Calculated properties

Q: What does optB88-vdW//rev-vdW-DF2 give for the reaction Rh(MeCp)(chd)* + H* → Rh(chd)* + MeCpH* on Rh(211) precovered with 11.2 H per nm² (1.78 nm² cell, MeCpH: 1-methylcyclopentadiene, chd: 1,3-cyclohexadiene) (remark: the same calculation in rev-vdW-DF2 missed its lab check on clean surfaces' barriers; the clean surface's value is doubtful; the barrier may be too low, as DFT didn't follow the whole path; only an estimate, as no saddle converged; the clean surface's cell may differ in width)?
A: The energy of the transition state less that on the clean surface, both relative to the gas is 1.06 eV.

Q: What does RPBE//rev-vdW-DF2 give for the reaction SiHCl3* → SiCl3* + H* on Si-terminated NbSi2(10-12) precovered with 7.8 CH3 per nm² (1.53 nm² cell) (remark: the surface itself rearranges; the layer rearranges into a higher form than its reference, and a lower one may exist; may include a further rebuilding of the surface; the saddle is mainly another motion than the bond's breaking; the clean surface's value is doubtful)?
A: The energy of the transition state less that on the clean surface, both relative to the gas is 1.51 eV.